Calculated properties

With SevenNet-l3i5 (machine-learned potential), we obtain for Ti₃MoC₃N (space group Amm2, orthorhombic) an enthalpy of formation of -0.91 eV per atom.